When a freestanding [100]-oriented nanowire, 1.85 nm in diameter, of cubic AlIr (#221) (60 atoms per repeat, as Al30Ir30) is calculated with DFT (r2SCAN), the electronic density of states at the Fermi energy, N(EF) is 0.335 states/(eV atom).
When orthorhombic PtNbGe (#62) (r2SCAN structure, axes b < a < c) is calculated with PBEsol + Boltzmann transport with a constant mean free path (remark: the same calculation in r2SCAN missed its lab check), the low-field Hall coefficient R0 for H ∥ a at T = 295 K is -1.76 ×10⁻¹⁰ m³/C, the initial slope dρ_H/dB of the ordinary Hall resistivity for B ∥ b at 295 K (negative if electron-like) is -7.06 ×10⁻¹⁰ m³/C, the weak-field ordinary Hall constant at 295 K for a c-axis field (positive if hole-like) is -2.95 ×10⁻¹⁰ m³/C and the direction-averaged ordinary low-field Hall coefficient RH at 295 K (negative for electrons) is -3.92 ×10⁻¹⁰ m³/C.
We ran rev-vdW-DF2 on Al (single atom) / free-standing pristine 1L 1H-TaS2 (where it lands) and found that its q_Bader(Al) is 1.48 e, its Hirshfeld spin population of Al, N↑ − N↓ is 0.53 Bohr magnetons, its total spin moment of the cell is 1.01 Bohr magnetons, its nearest-neighbor Al–S distance is 2.36 Å and its nearest-neighbor Al–Ta distance is 2.99 Å.
We ran r2SCAN+SOC on tetragonal Cd2SrGe2 (#139) (r2SCAN structure) and found that its resistivity–mean free path product for transport along a, constant-λ approximation is 26.4 ×10⁻¹⁶ Ω m², its c-axis ρ₀λ figure of merit in the constant-mean-free-path approximation is 15.3 ×10⁻¹⁶ Ω m² and its ρλ product (constant mean free path, from the direction-averaged conductivity) is 21.3 ×10⁻¹⁶ Ω m².